According to r²SCAN, BiU3N4 (P4/mmm) has an electronic density of states at the Fermi level N(E_F) of 0.33 per eV per atom.

At the r²SCAN level, Ti2FeRh9 (P4/mmm) shows an electronic density of states at the Fermi level N(E_F) of 0.74 per eV per atom.

At the r²SCAN level, KBaPb4 (F-43m) shows an electronic density of states at the Fermi level N(E_F) of 0.58 per eV per atom.

According to r2SCAN+rVV10, La5YTe6 (C2/m) has an electronic density of states at the Fermi level N(E_F) of 0.66 per eV per atom.